| Formula | Symmetry | Case | Functional | Remark | Result |
|---|---|---|---|---|---|
| Ba2TiSnO6 | Fm-3m | (001)-plane biaxial strain: -2.25%, cell clamped out of plane | PBEsol | - | mean distance to the nearest neighbour 2.120 Å; shortest distance from Sn to its first shell of neighbours 2.030 Å; longest distance from Sn to its first shell of neighbours 2.074 Å |
| LiScNbCoCu2Al3 | Pm | - | PET-OMat-S (machine-learned potential) | - | lowest optical phonon at the zone centre (negative if imaginary) 122.4 cm⁻¹ |
| Zr5Ni4Al | P4/m | - | EAM (force field) | - | volume 17 Å³/atom |
| YbFeIn5 | P4/mmm | - | LAK | not the ground state; 4f moments left out | net moment 0.4 μB/atom |
| HfW2O8 | P-3m1 | (0001)-plane biaxial strain: +2%, cell clamped out of plane | rev-vdW-DF2 | - | energy relative to the unstrained cell 6.573 meV/atom; mean in-plane stress, positive in tension 3.506 GPa |
| Zn4MnSe4Te | I-4 | on the lattice of Cd4MnSe4Te | PBEsol+DMFT | - | largest lasting moment of a d shell in the paramagnet 4.880 μB; largest instantaneous moment of a d shell 4.893 μB |
| Pt6Pd5Si | Cmmm | in the unit cell of Pt6Ni5Si | EV93 | - | density of states within about 0.4 eV of the Fermi level 0.951 states/eV per atom |
| SnS3 | P4/nmm | - | PBEsol | - | volume 20 Å³/atom |